Computed values

* wurtzite Al₀.₇₅Y₀.₂₅N(0001) capacitor with Zr(0001) electrodes under short-circuit boundary conditions, 8 cation planes thick, ordered alloy with zigzag chains of the rarer cation, hcp Zr strained to fit the film, single domain, at the interface that the polarization points away from: r2SCAN+rVV10 (remark: not checked against measurements; an interface reacted) areal density of contacts from the film's Y to the electrode's Zr 10.7 per nm², shortest length of contacts from the film's Y to the electrode's Zr 3.05 Å, mean length of contacts from the film's Y to the electrode's Zr 3.41 Å